{"formula": "rhombohedral Zn4Ca2BaON4", "sg": "R-3m, No. 166", "case": "(01-12) surface", "xc": "r2SCAN", "specific surface energy [J m⁻²]": 0.83}
{"formula": "rhombohedral AuSiAs", "sg": "R3m, No. 160", "xc": "r2SCAN", "total magnetic moment per atom [μ_B/atom]": 0.00}